Simulation summary

r2SCAN+rVV10 predicts that N4 Si2 Sn1 in Pm (remark: doubtful) has a hole effective mass (harmonic mean over directions) of 1.677 mₑ.
PET-OMat-S (machine-learned potential) predicts that a Pd(Au) center in Al1 Au1 Cu1 in Ama2 (1 in every 12 substituted) has a substitution energy E_sub of -0.70 eV.
DFT-r2SCAN predicts that Ag substituting for Au in Ca4AuBi3 in P4/mmm (1 in 4) has a substitution energy E_sub of 0.99 eV.
HSE06+D3(BJ) predicts that a sheet of Zr3S2Se4 in C2/m (1 layer) has an electron affinity of 5.00 eV.
rVV10 gives TaB2 in I41/amd (remark: doubtful: it includes the strain energy of another functional's geometry) a formation energy per atom of -0.54 eV atom⁻¹. Measurements on TaB2 (AlB2 type, P6/mmm) find a formation enthalpy of -52 kcal/mol, or -0.752 eV/atom (298 K).
DFT-r2SCAN gives Be substituting for In in InTe in Fm-3m (1 in 16) a substitution energy E_sub of 0.92 eV.
HISS gives an In(Sb) center (3-fold site) in kagome metal potassium vanadium antimonide (1 in every 15 substituted) a density of states within about 0.4 eV of the Fermi energy of 0.417 states/eV per atom.
DFT-PBEsol gives a neutral V(Co) center (next to 6 Co, 5 Ni and 1 Pd) in Co5 Ni3 Pd4 in Cm (36-atom simulation cell) an average outward displacement of the defect's nearest neighbors of -0.007 Å and a largest host-atom relaxation distance of 0.084 Å.
SevenNet-0 (machine-learned potential) predicts that a (1 1 0)-oriented surface of Co1 Pt4 V5 in P4/mmm (thickness t = 3.8 Å) has a surface energy σ of 2.03 J/m².
WC predicts that Co1 Ru1 Sc2 in Fm-3m has a density of states within about 0.2 eV of the Fermi energy of 0.626 states/eV per atom and a mean Fermi velocity ⟨vF⟩ of 5.251 10⁵ m/s.
DFT-PBEsol gives a (0 0 1)-oriented surface of Ga5 Rh2 in C2/c (thickness t = 10.7 Å) an electron work function of 4.21 eV.
DFT-PBEsol predicts that Ca1 In5 Zn1 in P4/mmm has a density of states within about 0.4 eV of the Fermi energy of 0.417 states/eV per atom.
PBEsol+DMFT gives phi-Mn3Al10 a largest local d moment surviving at long times in the paramagnet of 0.984 μ_B and a largest unscreened (instantaneous) d-shell local moment of 2.143 μ_B.
vdW-DF-C09 predicts that a B(C) center in C1 Mg1 Sb1 Sc2 in P2/m (1 in every 6 substituted) has a density of states within about 0.4 eV of the Fermi energy of 0.411 states/eV per atom.
HSEsol gives a (11-20)-oriented surface of Cu1 Ga1 Mn1 in P-6m2 (thickness t = 10.2 Å) a computed bandgap of 0.00 eV.
DFT-HSE06 gives a Sb(Se) center (site 2 of 4) in Cd3 Mg3 S2 Se4 in Cm (1 in every 12 substituted) (remark: doubtful) a computed largest eigenvalue gap in the neighborhood of the Fermi level of 0.731 eV.
N12 predicts that TlHfSe2Cl in P21/m has a hole effective mass (harmonic mean over directions) of 2.781 mₑ.
DFT-HSE06 gives the (110) surface of Ti2WAl in P4/mmm (6.8 Å film) a density of states within about 0.2 eV of the Fermi energy of 0.925 states/eV per atom.
DFT (LDA) gives a Hg(Ag) center in chalcopyrite silver aluminum sulfide (1 in every 8 substituted) (remark: doubtful: it includes the strain energy of another functional's geometry) a substitution energy E_sub of 1.30 eV.
DFT-PBEsol gives Ag1 Al1 Mg6 in Fmmm a density of states within about 0.4 eV of the Fermi energy of 0.410 states/eV per atom.
DFT-HSE06 predicts that a (0 1 0)-oriented surface of Co2 Ge4 La3 in C2/m (thickness t = 4.2 Å) has a density of states within about 0.2 eV of the Fermi energy of 0.458 states/eV per atom.
r2SCAN+D4 predicts that the (010) surface of AgBi2O3F in P21/m (7.1 Å film) has a surface energy σ of 0.47 J/m².
DFT-PBEsol gives a slab cut parallel to the (110) plane of Ir2 Ti3 W1 (thickness ≈ 9 Å, indexed as {110} in the underlying cubic cell, Ni substituted for the outermost Ir) an electron work function of 4.35 eV.
SevenNet-l3i5 (machine-learned potential) gives the (110) surface of MgZr3Ti2 in P4/mmm (8.5 Å film) a surface energy σ of 1.04 J/m².
DFT (LDA) predicts that a (1 1 0)-oriented surface of Cu1 Fe2 Zr3 in P4/mmm (thickness t = 8.8 Å) (remark: doubtful: it includes the strain energy of another functional's geometry) has a surface energy σ of 1.96 J/m².
BEEF-vdW gives Ir1 Si1 Ti1 in P31m (remark: doubtful: the average over energy may be far from the value at the Fermi level itself, and can even change the other way) a density of states within about 0.4 eV of the Fermi energy of 0.668 states/eV per atom.
DFT-HSE06 predicts that a (1 0 0)-oriented surface of Cu1 Ge2 O7 Sr2 in P-42_1m (thickness t = 12.4 Å) has a largest local magnetic moment (spin contribution) of 0.755 μ_B.
optB88-vdW gives Ag4 Bi1 Sn1 in F-43m a density of states within about 0.4 eV of the Fermi energy of 0.332 states/eV per atom.
DFT-PBEsol predicts that a Ga(In) center in In1 S1 Sb1 Sn1 in R3m (1 in every 8 substituted) has a substitution energy E_sub of -0.02 eV.
DFT-PBEsol predicts that Ge7C5 in Cm (remark: doubtful) has a density of states within about 0.4 eV of the Fermi energy of 0.145 states/eV per atom.
rVV10 gives Br6 Tl2 Zr1 in R-3 a lowest ω_opt(Γ) (< 0 if imaginary) of 12.15 cm^-1.
DFT-r2SCAN predicts that Al substituting for Sn in Ag2CuSnS4 in I-4 (1 in 4) has a cell length a of 5.677 Å, a lattice constant c of 10.80 Å, an average nearest-neighbor distance at the 4-coordinate dopant site of 2.263 Å and a relative change in volume per atom of -1.929 %.